Calculated properties

CaHg2F6 in #71 | r²SCAN+rVV10 | V/N: 14 Å^3/atom
BaGeO3 (0001) in #148 | DD-RSH-CAM, with the vacuum from r²SCAN+rVV10 | IP (DD-RSH-CAM): 3.65 eV | EA (DD-RSH-CAM): -2.65 eV
HgInGaS4 in #82 | r²SCAN+rVV10 | V/N: 24 Å^3/atom
Cs2PdPt2Se4 in #69 | r²SCAN+rVV10 | heat of formation: -0.8 eV per atom
TaC-gated stack (high-k: 2.5 nm HfO2, IL: 0.5 nm SiO2) incorporating 3 C (O plane) and 4 W (contact plane) | VASP (PBE) | Vth: 0.542 V | log10 of the gate leakage current density: -7.35 A/cm² | sheet carrier concentration in the channel: 2.31 10¹²/cm² | effective metal work function: 4.75 eV
La3Au4Ge4 in Pmmn | DFT-PBEsol | heat of formation: -0.8 eV per atom
Sn in Ir at 800 °C | Our DFT code (LDA) | exchange activation energy: 0.756 eV | hopping attempt frequency: 2.63 THz | impurity diffusion activation energy: 3.73 eV | decimal logarithm of the solute diffusion coefficient in square centimetres per second: -20.27
BaIrIn (001) in #129 | DFT-PBE | surface energy σ: 0.2 J m-2
LaThTc3Os in #12 | DFT-PBE | V/N: 20 Å^3/atom
HgCdO2 (01-12) in #166 | r²SCAN+rVV10 | surface energy σ: 0.6 J m-2
Cd4Ge3Se10 in C2 | r²SCAN+rVV10 | heat of formation: -0.5 eV per atom
YNi (211) in #221, no spin | DFT-r2SCAN | surface energy σ: 1.3 J m-2